When ordered Sr0.5Ca0.5Mg2GaSn (space group Amm2) is calculated with HSE06 hybrid DFT, the DOS within ~0.2 eV of EF is 0.236 states/eV per atom.
When SrTa2S5O (space group Cm) is calculated with DFT (PBEsol), the lowest optical-branch frequency at the BZ center (negative for an imaginary mode) is -39.27 cm-1.
We ran r2SCAN meta-GGA on Mo3Co (space group Cmmm) and found that its ΔHf is 0.15 eV per atom.
We ran HSE06 hybrid DFT on CdPb3Sn2S6 (space group Pm) (at 3 GPa) and found that its calculated E_gap is 0.00 eV.
When Nb3CoAl3Si2 (space group P-62m) is calculated with DFT (PBEsol) (remark: without LO-TO splitting), the ω_max(Γ) is 427 cm-1.
When MgCuPdZn (space group F-43m) is calculated with DFT (PBEsol), the lowest optical-branch frequency at the BZ center (negative for an imaginary mode) is 117.8 cm-1.
When ordered CdS0.6Se0.4 (space group I-4m2) is calculated with DFT-LDA, the average volume per atom is 24.9 Å³/atom.
When AgCu2AsTe4 (space group I-42m) is calculated with r2SCAN meta-GGA (remark: without LO-TO splitting), the ω_max(Γ) is 195 cm-1.
When rutile ruthenia is calculated with PBEsol+DMFT, the largest paramagnetic-state d-shell local moment at long times is 0.680 μB, the instantaneous d-shell moment (maximum over sites) is 1.670 μB and the quasiparticle mass enhancement 1/Z is 1.694.
We ran MACE-MPA-0 (machine-learned potential) on CoNiCu2 (space group I-4m2) and found that its ΔHf is 0.11 eV per atom.
We ran r2SCANh on indium orthoniobate (space group F-43m) and found that its calculated min. direct gap is 5.880 eV.
We ran PET-OMAD-S (machine-learned potential) on Heusler TiRu2Al and found that its lowest optical-branch frequency at the BZ center (negative for an imaginary mode) is 213.6 cm-1.